Computed values

[PBE] Pb2Sn2SO3, sheet (remark: doubtful: the cell and its end members may not have kept one structure): ΔE_mix vs. isostructural 2D PbSnO2 and 2D PbSnS2 = 105.5 meV atom⁻¹
[PBE] OPb2S3Sn2, isolated sheet (remark: doubtful: the cell and its end members may not have kept one structure): ΔE_mix vs. isostructural 2D PbSnO2 and 2D PbSnS2 = 66.84 meV atom⁻¹